Simulation summary

At the r2SCAN level, a neutral Zn vacancy (site 3 of 4) in MgHgZn4S6 (space group P3m1) (36-atom cell, from the pure elements) shows an E_form of 4.6 eV. At the PET-OMat-S (machine-learned potential) level, a neutral interstitial hydrogen atom (H_i) in triclinic Ga3BNAs3 (space group P1, triclinic) (relative to the pure elements, supercell of 32 atoms) shows an E_form of -0.3 eV. At the r2SCAN+SOC level, a neutral La-on-Cu antisite (4-fold site) in CaLa2Cu4Si4 (space group Immm) (33-atom cell, from the pure elements) (remark: doubtful: it includes the strain energy of another functional's geometry) shows an E_form of 2.6 eV. At the rev-vdW-DF2 level, a neutral interstitial carbon atom (C_i) in monoclinic Pd5Au (space group C2/m, monoclinic) (36-atom host supercell, Au-rich regime) (remark: doubtful: it includes the strain energy of another functional's geometry) shows an E_form of 1.2 eV.